When the reaction HfCp(NMe2)3 → Hf(C5H5)(NMe2)2* + NMe2* (opening one of the surface's Si-O bonds; HfCp(NMe2)3 = (cyclopentadienyl)tris(dimethylamido)hafnium) on amorphous SiO2 with 4.1 F per nm² (1.45 nm² cell) is calculated with r2SCAN+rVV10 (remark: one patch of a glass that a learned potential made; the slab has a lower form), the length of the new Hf-O bond in the product is 2.01 Å and the length of the new N-Si bond in the product is 1.68 Å. When the reaction O-H* + HfCl4 → O-HfCl3* + HCl on amorphous Ta2O5 surface bearing 4.7 OH groups per nm² (supercell area of 1.27 nm²) is calculated with r2SCAN+rVV10 (remark: one patch of a glass that a learned potential made; other bonds change too; the slab has a lower form), the length of the new Hf-O bond in the product is 1.94 Å.